Simulation summary

formula	system	functional	remark	energy relative to the bulk rutile (P42/mnm) phase and free HF and H2O at 0 K [meV per cation]
substrate-free TiO2 film (tetragonal rutile, P42/mnm) with (101) orientation and 6 layers of cations	2×1 cell, with 1 × (O replaced by 2 F) on each face per 50 Å² cell	r²SCAN+rVV10	not checked against measurements; these methods wrongly put other TiO2 phases below rutile	198.0